Calculated properties

Crystal; System; Theory; Remark; Result
amorphous indium gallium zinc oxide (In:Ga:Zn = 3:1:1 in atomic ratio) with interstitial oxygen; site where the 0 charge state forms a peroxide anion, one O coordinated to three In at 2.26, 2.29 and 2.31 Å, the other to two In at 2.27 and 2.28 Å; DFT (r2SCAN); "a learned potential made the glass; not checked against measurements, and a related check on crystals missed; a single hole may be bound too weakly; one site in one model"; "(-/0) acceptor level below the conduction band -0.01 eV; (2-/-) double acceptor level below the conduction band 0.15 eV; (-/0) acceptor level above the valence band 0.96 eV; (2-/-) double acceptor level above the valence band 0.80 eV"
am-InGaZnO4; "O atom (bonded to 1 In, 1 Ga and 2 Zn; 3.48 Å from the defect) at interstitial H (charge +1; as a hydroxyl; nearest metals Ga at 2.4 Å, In at 2.5 Å, In at 2.7 Å, In at 2.9 Å and In at 3.0 Å)"; LAK on r²SCAN geometries; "such values missed their lab check; a learned potential made the glass"; NQCC C_Q for ¹⁷O 3.04 MHz